First-principles data

Compound, Space group, Method, Electron effective mass m* [mₑ], experiment
Pd2ZrO6, P-31m, r²SCAN, 1.10, -
Cs3RuCl6, C2/m, r2SCAN+rVV10, 17.00, -
Cu2O (cuprous oxide), Cmcm, r²SCAN, 1.20, "Cu2O (cuprite, Pn-3m): electron mass 0.99 m_e (polaron mass, uncorrected)"
BaLaCuTeSe2, Pnma, r2SCAN+rVV10, 0.74, -